DFT results

| formula | system | method | remark | log10 of the net rate per site in s⁻¹, ignoring competing reactions (250 °C) | log10 of the net rate per site in s⁻¹, ignoring competing reactions (400 °C) | log10 of the net rate per site in s⁻¹, ignoring competing reactions (550 °C) |
|---|---|---|---|---|---|---|
| clean Mo(110) surface | reaction MoCl5 → MoCl5* (between the inhibitors) at a full inhibitor layer of butylamine (bound by BuNH2 → C4H10N* + ½ H2; 5.9 per nm²), at a gas pressure of 10 Pa, in a 1.54 nm² simulation cell | transition-state theory on rev-vdW-DF2//r2SCAN+rVV10 | not checked against measurements; each molecule is taken to wait as the bound ion; from a constrained structure, not a true saddle; the adsorbed precursor is ionized, so this holds only at about one per cell; the inhibitors move aside, over an unknown barrier; the top may be a constrained point on the way into the layer; with estimated vibrations | -12.6 | -10.0 | -8.3 |
| OH-terminated amorphous SiO2 (4.1 OH nm⁻²) | reaction [C4H10O2Si]H* + MoCl5 → [C4H10O2Si]MoCl4* + HCl at a full inhibitor layer of butyltrihydroxysilane (bound by Si(nBu)(OH)3 + H* → SiC4H11O2* + H2O; 2.8 per nm²), at a gas pressure of 10 Pa, in a 1.45 nm² simulation cell | transition-state theory on r2SCAN+rVV10 | not checked against measurements; an unconfirmed saddle; one patch of a glass that a learned potential made; the separated products may be too high; the slab has a lower form; with estimated vibrations | 0.9 | 0.6 | 0.4 |